* Ag₂Cd₂I₃Cl₃ in Cm: PBEsol+D3(BJ) energy of mixing ΔE_mix (reference states: AgCdCl₃ and AgCdI₃, both in space group C2/m) 27.08 meV atom⁻¹